First-principles data

Formula, Space group, Functional, Mass density [g cm⁻³], Energy above the convex hull of competing phases [meV per atom], E_coh per atom [eV/atom]
Sr2Zn2As3, C2/m, DFT-r2SCAN, 5.25, -2, 3.12